DFT results

r2SCAN predicts that cubic Ir2MnHf [Fm-3m, no. 225] has a crystal density of 16.20 g cm⁻³, a decomposition energy (negative if stable) of 28 meV atom⁻¹, an E_coh per atom of 6.79 eV/atom and a Fermi-level density of states of 0.19 per eV per atom.